## second intermediate in the aqueous cleavage of the Al-O bond of [Al(OH)3-OSi(OH)3]⁻ (a cluster model of a silicate of Al) by HF with H3O⁺, 3 further explicit waters, etchant at 1 mol/L, its parts already together, a path on which the metal first binds the new group; at this point: with the bond whole and a new group other than water on the metal
ωB97M-V/SMD//B3LYP-D4 results
Wiberg bond index of the Al–O bond to the leaving group: 0.35
net atomic charge of the aluminum centre from intrinsic atomic orbitals: 1.53 e
partial charge on the leaving oxygen from intrinsic atomic orbital analysis: -0.88 e
Al-F WBO (newly formed bond): 0.51